r2SCAN+D3(BJ) run on Cu1 Sr2 Zn1 [R3m, #160] finished: elastic Debye temperature = 162.3 K